Simulation summary

Task: estimate the r²SCAN+rVV10 result for the rubidium indium tin bromide RbIn2Sn2Br7 (Imm2).
Answer: electron density-of-states effective mass 1.2 m0, effective conduction band density of states (300 K) 3.1e+19 per cm³, energy separation to the next conduction band 0.04 eV, hole effective mass m_h* 0.46 m0, m_h* (DOS) 1.7 m0 and N_V (300 K) 5.8e+19 per cm³

Q: What does r2SCAN give for Ag5Au6Zn (C2/m)?
A: The average interband ε₂ between 800 and 2500 nm is 12.

As measured, V2O5 (orthorhombic, Pmmn) has an optical gap of 2.2 eV (single crystal, optical absorption edge).
Task: estimate the HSE06 result for vanadium pentoxide (Pbam).
Answer: calculated E_gap 2.64 eV

Q: What does r2SCAN give for Y2MgIr4Ge3 (P-4m2) (remark: metallic, and in good metals electrons carry most of the heat)?
A: The B/G ratio is 3.37, the compressional wave velocity is 4.48 km s⁻¹, the transverse acoustic velocity is 2.07 km s⁻¹, the average sound velocity is 2.33 km s⁻¹, the Debye temperature T_D is 264 K and the κ_min is 0.70 W/m·K.

Q: What does r²SCAN+rVV10 give for Sr2GeTe4 (Ama2)?
A: The m_e* is 0.31 m0.

Task: estimate the r²SCAN+rVV10 result for the magnesium zirconium nitride Mg2ZrN2 (P-3m1).
Answer: reflectance trough wavelength 450 nm and reflectance R(λ_dip) 16 %

Task: estimate the r2SCAN result for Ho2Ti2O7 (Fd-3m).
Answer: electron density-of-states effective mass 1.8 m0, effective conduction band density of states (300 K) 5.9e+19 per cm³, energy separation to the next conduction band 0.00 eV, hole effective mass m_h* 1.3 m0, m_h* (DOS) 5.3 m0 and N_V (300 K) 3e+20 per cm³

Q: What does r2SCAN give for potassium yttrium sulfate (P-3)?
A: The effective hole mass parallel to the ab plane is 7.8 m0 and the hole eff. mass (c direction) is 18 m0.

Q: What does r2SCAN give for ScPt5 (P-62m)?
A: The CIE L* is 81, the a* (CIELAB colour) is 3, the b* coordinate in CIELAB colour space is 5 and the CIELAB chroma C* is 6.

Q: What does r²SCAN+rVV10 give for C5H5BrCuN3O2 (P21/c)?
A: The band gap pressure coefficient is -11.7 meV/GPa, the calculated derivative of the band gap with respect to ln V is 0.20 eV, the calculated direct-gap volume deformation potential a_V is 0.85 eV and the bulk modulus is 16.8 GPa.

Q: What does r2SCAN give for Pd2PtSe4 (Imma)?
A: The reflectivity (450 nm) is 44 %, the reflectivity (550 nm) is 56 %, the reflectivity (633 nm) is 56 % and the reflectivity (650 nm) is 56 %.

Q: What does r²SCAN+rVV10 give for the strontium bismuth gold telluride SrBiAuTe3 (P21/m)?
A: The number of 6s electrons per bismuth atom in filled states is 2.0, the occupied Bi 6s band center relative to the valence band maximum is -11.18 eV, the number of 6p electrons per bismuth atom in filled states is 2.5, the number of 5d electrons per gold atom in filled states is 9.8, the occupied Au 5d band center relative to the valence band maximum is -4.10 eV and the number of 5s electrons per tellurium atom in filled states is 1.9.